Relaxed structures from a DFT study of interstitial Fe at the 90° Shockley partial in Ge (Fd-3m)

They can include metastable forms and reference structures, such as a clean host or a free molecule. Learned potentials proposed many of the starting structures, and made any amorphous part.

The defect in the dipole's cell (FeGe576, net moment 2 μB), relaxed in r2SCAN:
577
Lattice="19.6782 -19.7375 0.0104 21.9969 19.7375 -0.0297 0 0 16.0607" pbc="T T T"
Ge 20.5 -16.855 0.016
Ge 22.782 -16.017 0.014
Ge 15.727 -13.573 0.009
Ge 22.693 -13.559 0.009
Ge 18.046 -12.741 0.012
Ge 24.972 -12.692 0.007
Ge 11.006 -10.292 0.015
Ge 18.019 -10.273 0.008
Ge 24.948 -10.249 0.003
Ge 20.342 -9.452 0.007
Ge 20.377 -6.989 0.007
Ge 27.27 -6.99 -0.005
Ge 15.733 -6.16 0.001
Ge 22.702 -6.163 0.003
Ge 29.578 -6.186 0.02
Ge 8.612 -6.14 0.008
Ge 36.343 -3.837 0.008
Ge 15.836 -3.691 0.002
Ge 22.811 -3.701 0.003
Ge 29.617 -3.737 0.021
Ge 3.83 -2.874 0.02
Ge 18.209 -2.882 0.001
Ge 25.143 -2.873 -0.007
Ge 18.523 -0.43 0.009
Ge 1.128 0.415 0.034
Ge 20.856 0.415 -0.011
Ge 7.669 2.918 -0.005
Ge 21.149 2.867 0
Ge 14.355 3.017 0.016
Ge 30.585 3.626 0.04
Ge 23.494 3.702 -0.002
Ge 37.796 3.694 -0.007
Ge 16.659 3.758 0.002
Ge 30.639 6.118 0.017
Ge 16.721 6.193 0.006
Ge 23.608 6.164 -0.003
Ge 32.996 6.941 -0.014
Ge 19.027 6.999 -0.003
Ge 25.948 6.979 -0.002
Ge 19.051 9.445 0.001
Ge 25.981 9.448 -0.004
Ge 12.159 9.452 -0.012
Ge 14.465 10.229 0.027
Ge 21.353 10.278 -0.008
Ge 28.313 10.268 0.006
Ge 21.318 12.735 -0.008
Ge 28.289 12.745 -0.006
Ge 16.739 13.475 -0.005
Ge 23.621 13.565 -0.012
Ge 23.525 16.025 -0.013
Ge 18.906 16.82 -0.013
Ge 3.494 -0.411 0.083
Ge 7.949 0.451 0.072
Ge 14.453 12.657 0.079
Ge 31.94 -3 0.151
Ge 13.924 0.639 0.275
Ge 32.56 -0.636 0.808
Ge 11.603 0.648 1.304
Ge 34.861 -0.639 1.785
Ge 11.039 3 1.841
Ge 12.199 -6.081 1.942
Ge 12.235 -3.576 1.874
Ge 24.339 0.408 1.939
Ge 8.715 7.069 1.937
Ge 17.037 -16.858 2.016
Ge 19.332 -16.016 2.023
Ge 19.23 -13.559 2.017
Ge 26.123 -13.525 1.999
Ge 14.502 -12.796 2.015
Ge 21.533 -12.733 2.014
Ge 14.501 -10.298 2.008
Ge 21.502 -10.275 2.011
Ge 28.377 -10.247 1.982
Ge 16.84 -9.464 2.018
Ge 30.692 -9.494 2.002
Ge 9.837 -9.431 2.024
Ge 23.805 -9.44 2.012
Ge 30.686 -7.074 2.01
Ge 16.877 -6.984 2.021
Ge 23.834 -6.988 2.01
Ge 9.844 -6.922 2.011
Ge 19.223 -6.171 2.016
Ge 26.144 -6.169 2.004
Ge 5.034 -3.684 2.033
Ge 19.331 -3.705 2.019
Ge 26.238 -3.717 2.003
Ge 35.256 -3.032 2.025
Ge 21.681 -2.876 2.008
Ge 28.552 -2.914 2.041
Ge 7.356 -2.823 2.043
Ge 14.68 -2.818 1.987
Ge 28.803 -0.453 1.958
Ge 21.968 -0.422 1.99
Ge 17.492 0.419 2.038
Ge 39.375 0.417 1.995
Ge 4.261 2.889 2.015
Ge 17.717 2.875 2.014
Ge 24.65 2.862 1.994
Ge 34.166 3.522 1.99
Ge 20.038 3.7 2.01
Ge 27.04 3.654 1.991
Ge 6.506 3.771 1.98
Ge 13.268 3.895 1.997
Ge 34.158 6.048 1.988
Ge 27.124 6.136 1.996
Ge 20.146 6.157 2.006
Ge 13.297 6.299 2.011
Ge 29.482 6.941 2.039
Ge 15.61 7.022 2.016
Ge 22.464 6.993 2.003
Ge 15.617 9.446 2.032
Ge 29.503 9.441 2.015
Ge 22.5 9.454 2.003
Ge 17.91 10.262 2.013
Ge 24.82 10.283 2
Ge 17.878 12.702 2.018
Ge 24.796 12.749 2
Ge 20.159 13.547 2.004
Ge 27.115 13.586 2.001
Ge 20.06 15.997 1.996
Ge 22.334 16.847 1.994
Ge 22.022 19.309 2.007
Ge 32.977 -6.288 2.106
Ge 15.177 -0.387 2.085
Ge 4.669 0.438 2.089
Ge 31.703 2.767 2.095
Ge 32.992 -3.863 2.155
Ge 7.083 -0.353 2.197
Ge 31.08 0.362 2.443
Ge 11.74 -0.357 3.608
Ge 11.131 -2.764 3.909
Ge 27.666 0.382 3.941
Ge 35.8 0.359 3.865
Ge 9.884 3.855 3.861
Ge 9.871 6.278 3.921
Ge 20.508 -16.849 4.031
Ge 22.787 -16.008 4.032
Ge 15.726 -13.583 4.018
Ge 22.688 -13.558 4.023
Ge 18.046 -12.75 4.022
Ge 24.976 -12.727 4.016
Ge 11.006 -10.302 4.024
Ge 18.021 -10.283 4.02
Ge 24.939 -10.283 4.015
Ge 20.343 -9.461 4.019
Ge 27.232 -9.464 3.998
Ge 13.335 -9.429 4.007
Ge 20.378 -6.999 4.018
Ge 27.237 -7.037 4.009
Ge 13.352 -6.924 3.984
Ge 29.547 -6.303 4.014
Ge 22.698 -6.167 4.017
Ge 8.683 -6.051 4.029
Ge 15.715 -6.132 4.026
Ge 29.579 -3.897 4.025
Ge 15.791 -3.65 4.034
Ge 22.806 -3.71 4.012
Ge 8.67 -3.53 4.023
Ge 3.801 -2.882 4.03
Ge 18.187 -2.867 4.029
Ge 25.128 -2.884 4.007
Ge 3.477 -0.419 4.038
Ge 25.352 -0.427 3.984
Ge 38.2 -0.44 3.955
Ge 1.151 0.427 4.016
Ge 20.874 0.412 4.033
Ge 28.16 2.816 4.031
Ge 35.488 2.827 3.977
Ge 14.29 2.905 3.981
Ge 21.162 2.866 4.013
Ge 7.618 3.019 4.015
Ge 16.603 3.703 4.017
Ge 23.508 3.699 4.002
Ge 37.81 3.685 3.988
Ge 16.699 6.154 4.021
Ge 23.619 6.166 4.005
Ge 32.997 6.924 4.005
Ge 19.009 6.973 4.013
Ge 25.962 6.985 3.999
Ge 12.159 7.071 4.014
Ge 19.042 9.422 4.014
Ge 12.153 9.489 4.022
Ge 26 9.465 4.002
Ge 14.469 10.237 4.042
Ge 21.341 10.266 4.012
Ge 28.337 10.307 4.011
Ge 21.311 12.722 4.011
Ge 28.336 12.801 4.004
Ge 16.728 13.509 4.03
Ge 23.61 13.555 4.005
Ge 23.507 16.012 4
Ge 18.914 16.843 4.004
Ge 36.353 -3.789 4.057
Ge 18.502 -0.415 4.086
Ge 14.034 0.443 4.064
Ge 30.604 3.579 4.136
Ge 30.641 6.086 4.073
Ge 14.455 12.659 4.08
Ge 31.808 -2.996 4.167
Ge 8.048 0.631 4.3
Ge 31.232 -0.648 4.736
Ge 10.358 0.641 5.341
Ge 28.914 -0.643 5.758
Ge 10.918 2.982 5.87
Ge 17.015 -16.863 6.035
Ge 19.318 -16.027 6.038
Ge 19.222 -13.567 6.035
Ge 26.121 -13.509 6.039
Ge 14.551 -12.742 6.026
Ge 21.527 -12.742 6.033
Ge 14.526 -10.263 6.013
Ge 21.492 -10.285 6.03
Ge 28.385 -10.258 6.001
Ge 23.796 -9.458 6.022
Ge 30.685 -9.461 6.037
Ge 9.837 -9.441 6.033
Ge 16.86 -9.448 6.025
Ge 16.892 -6.979 6.022
Ge 23.818 -7.01 6.025
Ge 30.682 -7.04 6.045
Ge 9.844 -6.935 6.032
Ge 19.235 -6.169 6.025
Ge 26.124 -6.204 6.018
Ge 12.193 -6.09 6.008
Ge 26.187 -3.768 6.02
Ge 5.016 -3.702 6.027
Ge 19.346 -3.708 6.024
Ge 12.222 -3.587 5.984
Ge 28.49 -3.023 6.009
Ge 21.694 -2.876 6.023
Ge 35.178 -2.926 6.03
Ge 7.318 -2.818 6.019
Ge 34.901 -0.456 5.968
Ge 21.988 -0.424 6.034
Ge 24.321 0.422 6.014
Ge 39.364 0.412 5.957
Ge 4.266 2.902 6.029
Ge 17.702 2.866 6.027
Ge 24.63 2.875 6.019
Ge 13.229 3.741 5.997
Ge 20.032 3.69 6.016
Ge 27.002 3.688 6.014
Ge 34.312 3.665 6.022
Ge 6.516 3.794 6.043
Ge 34.228 6.142 6.01
Ge 13.265 6.186 6.006
Ge 20.143 6.15 6.018
Ge 27.107 6.159 6.016
Ge 8.73 7.047 5.956
Ge 15.574 6.981 6.027
Ge 22.465 6.982 6.013
Ge 29.46 6.972 6.043
Ge 15.598 9.42 6.043
Ge 22.5 9.444 6.015
Ge 29.495 9.46 6.023
Ge 17.899 10.237 6.021
Ge 24.819 10.27 6.011
Ge 17.878 12.678 6.02
Ge 24.791 12.737 6.009
Ge 20.154 13.551 6.015
Ge 27.106 13.573 6.008
Ge 20.069 16.009 6.013
Ge 22.346 16.853 6.01
Ge 22.047 19.32 5.99
Ge 32.981 -6.268 6.088
Ge 32.959 -3.844 6.129
Ge 14.635 -2.817 6.067
Ge 6.803 -0.38 6.13
Ge 4.499 0.435 6.071
Ge 17.321 0.423 6.095
Ge 31.987 2.803 6.128
Ge 14.894 -0.35 6.203
Ge 32.619 0.389 6.44
Ge 10.228 -0.389 7.619
Ge 10.853 -2.801 7.915
Ge 27.948 0.349 7.858
Ge 36.04 0.38 7.942
Ge 9.887 3.842 7.912
Ge 20.5 -16.854 8.049
Ge 22.782 -16.016 8.046
Ge 15.732 -13.565 8.042
Ge 22.693 -13.558 8.041
Ge 18.051 -12.737 8.044
Ge 24.972 -12.692 8.038
Ge 11.007 -10.293 8.043
Ge 18.021 -10.269 8.04
Ge 24.948 -10.25 8.034
Ge 13.345 -9.453 8.023
Ge 20.344 -9.45 8.038
Ge 27.25 -9.432 8.008
Ge 13.378 -6.965 7.999
Ge 20.377 -6.988 8.038
Ge 27.272 -6.991 8.025
Ge 15.734 -6.16 8.032
Ge 22.702 -6.163 8.034
Ge 29.579 -6.189 8.048
Ge 8.612 -6.138 8.036
Ge 36.337 -3.804 8.005
Ge 8.529 -3.663 8.027
Ge 15.836 -3.691 8.033
Ge 22.811 -3.702 8.035
Ge 18.21 -2.883 8.032
Ge 25.144 -2.876 8.026
Ge 18.523 -0.431 8.039
Ge 25.522 -0.431 7.961
Ge 38.345 -0.437 7.994
Ge 20.857 0.414 8.019
Ge 28.202 2.818 7.98
Ge 35.519 2.82 8.035
Ge 7.67 2.92 8.026
Ge 21.145 2.866 8.027
Ge 14.355 3.016 8.046
Ge 23.488 3.702 8.022
Ge 37.822 3.705 8.029
Ge 16.658 3.757 8.031
Ge 30.645 6.1 8.033
Ge 16.722 6.191 8.033
Ge 23.606 6.164 8.025
Ge 9.863 6.264 7.965
Ge 32.997 6.939 8.015
Ge 12.162 7.036 8.008
Ge 19.027 6.996 8.026
Ge 25.945 6.981 8.023
Ge 19.052 9.442 8.028
Ge 12.159 9.458 8.017
Ge 25.98 9.45 8.022
Ge 14.462 10.246 8.048
Ge 21.352 10.278 8.022
Ge 28.31 10.278 8.027
Ge 21.319 12.735 8.022
Ge 28.288 12.752 8.019
Ge 16.727 13.498 8.015
Ge 23.622 13.566 8.019
Ge 23.527 16.026 8.019
Ge 18.904 16.833 8.014
Ge 29.618 -3.743 8.058
Ge 3.831 -2.872 8.052
Ge 3.495 -0.409 8.117
Ge 1.13 0.417 8.07
Ge 7.95 0.452 8.103
Ge 30.612 3.597 8.053
Ge 14.44 12.677 8.081
Ge 31.931 -2.989 8.177
Ge 13.924 0.639 8.304
Ge 32.496 -0.648 8.717
Ge 11.604 0.648 9.334
Ge 34.798 -0.638 9.771
Ge 12.236 -3.576 9.904
Ge 11.04 3 9.871
Ge 19.23 -13.558 10.05
Ge 26.123 -13.525 10.029
Ge 14.503 -12.793 10.048
Ge 21.534 -12.732 10.046
Ge 14.502 -10.296 10.04
Ge 21.503 -10.274 10.042
Ge 28.377 -10.247 10.012
Ge 16.841 -9.463 10.05
Ge 30.69 -9.493 10.033
Ge 9.836 -9.427 10.049
Ge 23.806 -9.438 10.043
Ge 30.686 -7.073 10.04
Ge 23.837 -6.986 10.041
Ge 9.844 -6.919 10.039
Ge 19.223 -6.171 10.048
Ge 26.147 -6.166 10.034
Ge 12.199 -6.08 9.972
Ge 26.246 -3.713 10.037
Ge 35.236 -3.027 10.029
Ge 21.681 -2.876 10.04
Ge 14.68 -2.817 10.017
Ge 21.968 -0.422 10.02
Ge 28.808 -0.446 9.999
Ge 24.339 0.408 9.967
Ge 39.361 0.415 10.03
Ge 4.261 2.889 10.046
Ge 17.716 2.875 10.044
Ge 24.643 2.864 10.015
Ge 34.165 3.535 10.031
Ge 20.038 3.7 10.039
Ge 27.028 3.658 9.999
Ge 6.506 3.771 10.011
Ge 13.269 3.895 10.027
Ge 27.121 6.14 10.017
Ge 34.158 6.058 10.02
Ge 20.146 6.156 10.035
Ge 13.297 6.299 10.039
Ge 15.609 7.023 10.041
Ge 22.464 6.992 10.032
Ge 29.477 6.956 10.043
Ge 8.714 7.068 9.967
Ge 15.617 9.447 10.048
Ge 22.501 9.454 10.032
Ge 29.499 9.452 10.029
Ge 17.909 10.265 10.034
Ge 24.821 10.283 10.029
Ge 17.875 12.705 10.03
Ge 24.797 12.749 10.029
Ge 20.157 13.552 10.03
Ge 27.116 13.586 10.031
Ge 20.057 16.003 10.022
Ge 22.334 16.848 10.024
Ge 22.014 19.309 10.038
Ge 17.036 -16.857 10.059
Ge 19.332 -16.016 10.058
Ge 16.877 -6.983 10.052
Ge 32.977 -6.293 10.124
Ge 5.035 -3.684 10.064
Ge 19.331 -3.704 10.051
Ge 28.561 -2.908 10.079
Ge 7.357 -2.824 10.073
Ge 15.178 -0.387 10.115
Ge 4.671 0.438 10.121
Ge 17.492 0.419 10.068
Ge 31.697 2.788 10.129
Ge 32.981 -3.874 10.174
Ge 7.084 -0.353 10.228
Ge 31.101 0.375 10.422
Ge 11.74 -0.357 11.638
Ge 11.132 -2.765 11.94
Ge 35.738 0.335 11.887
Ge 9.884 3.853 11.892
Ge 24.977 -12.724 12.047
Ge 24.942 -10.279 12.045
Ge 20.342 -9.462 12.05
Ge 27.236 -9.458 12.028
Ge 13.334 -9.426 12.037
Ge 20.379 -7 12.049
Ge 27.245 -7.027 12.039
Ge 13.352 -6.922 12.014
Ge 29.554 -6.279 12.039
Ge 22.7 -6.166 12.047
Ge 36.352 -3.803 12.049
Ge 22.807 -3.709 12.044
Ge 25.13 -2.881 12.037
Ge 25.351 -0.424 12.015
Ge 38.164 -0.443 11.981
Ge 1.148 0.426 12.045
Ge 27.661 0.398 11.968
Ge 28.124 2.834 12.044
Ge 35.463 2.815 12.021
Ge 14.291 2.905 12.011
Ge 21.162 2.868 12.043
Ge 7.618 3.017 12.045
Ge 16.604 3.705 12.047
Ge 23.508 3.699 12.029
Ge 37.793 3.676 12.027
Ge 16.699 6.157 12.048
Ge 23.62 6.167 12.033
Ge 9.87 6.275 11.95
Ge 32.991 6.94 12.031
Ge 19.009 6.975 12.041
Ge 25.963 6.986 12.027
Ge 12.158 7.066 12.044
Ge 19.04 9.425 12.039
Ge 12.151 9.484 12.049
Ge 26.001 9.465 12.031
Ge 21.342 10.266 12.04
Ge 28.338 10.304 12.038
Ge 21.31 12.723 12.037
Ge 28.337 12.799 12.033
Ge 16.731 13.499 12.048
Ge 23.61 13.554 12.035
Ge 23.505 16.011 12.03
Ge 18.907 16.844 12.03
Ge 20.508 -16.85 12.064
Ge 22.787 -16.008 12.063
Ge 15.72 -13.589 12.052
Ge 22.689 -13.557 12.054
Ge 18.042 -12.754 12.054
Ge 11.002 -10.292 12.052
Ge 18.02 -10.286 12.052
Ge 8.683 -6.052 12.059
Ge 15.715 -6.131 12.057
Ge 29.604 -3.865 12.071
Ge 15.791 -3.649 12.064
Ge 8.671 -3.531 12.053
Ge 3.801 -2.884 12.061
Ge 18.186 -2.866 12.059
Ge 3.475 -0.421 12.068
Ge 18.501 -0.413 12.116
Ge 14.034 0.444 12.094
Ge 20.874 0.413 12.063
Ge 30.534 3.643 12.115
Ge 30.626 6.131 12.077
Ge 14.471 10.219 12.065
Ge 14.463 12.637 12.086
Ge 31.833 -2.952 12.159
Ge 8.049 0.629 12.331
Ge 31.254 -0.48 12.773
Ge 10.358 0.64 13.372
Ge 28.927 -0.606 13.787
Ge 10.919 2.981 13.901
Ge 14.524 -10.264 14.043
Ge 28.378 -10.267 14.03
Ge 26.13 -6.196 14.046
Ge 12.193 -6.09 14.039
Ge 26.198 -3.757 14.049
Ge 12.222 -3.587 14.015
Ge 28.501 -2.991 14.039
Ge 7.318 -2.82 14.05
Ge 34.905 -0.526 14.009
Ge 24.319 0.424 14.044
Ge 39.349 0.404 13.983
Ge 24.626 2.877 14.049
Ge 13.23 3.739 14.028
Ge 20.035 3.693 14.048
Ge 26.993 3.697 14.046
Ge 34.255 3.668 14.042
Ge 34.218 6.149 14.034
Ge 13.266 6.184 14.036
Ge 20.143 6.154 14.049
Ge 27.105 6.165 14.047
Ge 8.727 7.04 13.986
Ge 22.466 6.982 14.044
Ge 22.5 9.444 14.045
Ge 17.9 10.235 14.049
Ge 24.821 10.268 14.042
Ge 17.878 12.675 14.045
Ge 24.79 12.735 14.039
Ge 20.154 13.549 14.043
Ge 27.107 13.566 14.04
Ge 20.064 16.006 14.039
Ge 22.342 16.851 14.039
Ge 22.038 19.318 14.015
Ge 17.008 -16.869 14.069
Ge 19.312 -16.031 14.069
Ge 19.22 -13.57 14.065
Ge 26.118 -13.513 14.069
Ge 14.545 -12.742 14.057
Ge 21.525 -12.742 14.063
Ge 21.493 -10.284 14.06
Ge 23.798 -9.455 14.052
Ge 30.677 -9.48 14.067
Ge 9.835 -9.439 14.065
Ge 16.858 -9.448 14.055
Ge 30.65 -7.061 14.074
Ge 16.892 -6.979 14.052
Ge 23.823 -7.006 14.055
Ge 9.844 -6.934 14.063
Ge 32.974 -6.392 14.123
Ge 19.234 -6.169 14.055
Ge 32.996 -3.997 14.091
Ge 5.016 -3.706 14.058
Ge 19.345 -3.708 14.054
Ge 35.226 -2.996 14.066
Ge 21.693 -2.875 14.052
Ge 14.635 -2.816 14.098
Ge 21.986 -0.423 14.064
Ge 4.499 0.433 14.1
Ge 17.321 0.425 14.125
Ge 4.266 2.899 14.059
Ge 17.703 2.869 14.058
Ge 31.867 2.892 14.105
Ge 6.515 3.791 14.073
Ge 15.575 6.979 14.058
Ge 29.459 6.977 14.075
Ge 15.599 9.417 14.074
Ge 29.493 9.462 14.055
Ge 6.802 -0.383 14.16
Ge 14.894 -0.348 14.233
Fe 32.699 -1.596 14.259
Ge 32.789 0.711 14.797
Ge 10.227 -0.389 15.65
Ge 10.853 -2.801 15.946
Ge 27.943 0.361 15.887
Ge 9.886 3.84 15.942
Ge 27.25 -9.431 16.039
Ge 13.378 -6.965 16.03
Ge 38.353 -0.452 16.028
Ge 25.52 -0.427 15.99
Ge 36.051 0.358 15.968
Ge 28.19 2.83 16.017
Ge 35.484 2.795 16.038
Ge 9.862 6.261 15.996
Ge 12.162 7.032 16.039
Ge 13.343 -9.453 16.053
Ge 8.529 -3.665 16.058
